DFT results

| Compound | System | Functional | Remark | ν̃_harm [cm^-1] |
|---|---|---|---|---|
| SiO2(101) (α-cristobalite, 4.9 single silanols/nm²) | gain peak (mostly the antisymmetric O-C stretch of CH bonded to two O) in the infrared difference spectrum (after less before, reacting groups only, field normal to the surface, 20 cm-1 line width) of the step O-Ru(C5H5)* + HCOOH → O-Ru(O2CH)* + CpH (earlier: RuCp2 binds at O-H and loses Cp as CpH), A_cell = 1.6 nm² | r²SCAN+rVV10 | such values missed their lab check in r2SCAN+rVV10; the product may have lower forms | 1540 |